* YPtGeSi (Cmcm): r2SCAN meta-GGA color coordinate L* 75, redness (a*) 0.00, b* value 2, metric chroma C*ab 2
* CaB2C2 (P4/mbm): r2SCAN meta-GGA ħω_p (intraband, unscreened) 2.31 eV, lowest-energy plasmon 0.66 eV, threshold photon energy ħω_ib for interband absorption 1.02 eV, extent of the optically clear region above the plasmon energy 0.36 eV, solar absorptance of an opaque sample 68 %, T_vis of a 10 nm film 59 %